Simulation summary

Compound & Space group & Case & Functional & Volume [Å3/atom] \\
\hline
Hf$_{4}$Cr & I4/m, No. 87 & - & r²SCAN & 20.0 \\
Ti2RhPtGa2 & P-6m2 & +2.4% biaxial strain in the (0001) plane & r²SCAN & 15.2 \\
Mg6SeSTe4 & C2/m & - & HSE & 23.6 \\
CdHg$_{2}$ZnSTe$_{3}$ & Amm2, No. 38 & - & HISS & 30.6 \\
Zn$_{2}$CsBO$_{3}$Cl$_{2}$ & R32 & biaxially strained by -1% in the (0001) plane & r²SCAN & 23.0 \\
K2NaLiZn2Se4 & C222 & - & GGA-PBEsol & 23.9 \\
Y$_{2}$ScInN$_{4}$ & Pmmm, No. 47 & - & r²SCAN & 13.5 \\
RuPd$_{2}$NiGe$_{2}$ & P$\bar{4}$m2, No. 115 & +1.5% [001] uniaxial strain & GGA-PBEsol & 14.2 \\
Cd$_{2}$SnGeAs$_{4}$ & I$\bar{4}$, No. 82 & - & LDA & 25.9 \\
NaSrInF$_{6}$ & P312, No. 149 & under 2.5 GPa & r²SCAN & 15.2 \\
HfNi$_{4}$Au & F$\bar{4}$3m, No. 216 & - & OFR2 & 12.6 \\
Sc$_{2}$Co$_{3}$Al & R$\bar{3}$m, No. 166 & - & MS-B86bl & 14.1 \\